short-circuited MoSi2/o-Hf0.5Zr0.5O2/MoSi2 heterostructure (polar Pca2_1 phase, Si-terminated electrodes, all layers (001)-oriented), 8 cation planes thick, ordered alloy, tetragonal MoSi2 strained to fit the film, abrupt single-domain model, polarization counted from cubic fluorite, polarized from bottom to top, with one O vacancy in the outermost layer at the bottom interface, one per 53 Å², neutral cell | r2SCAN+rVV10 (remark: not checked against measurements) | relaxed vacancy–Zr nearest-neighbor distance: 2.23 Å | relaxed vacancy–Si nearest-neighbor distance: 2.09 Å | relaxed vacancy–O nearest-neighbor distance: 2.48 Å | relaxed vacancy–Mo nearest-neighbor distance: 2.28 Å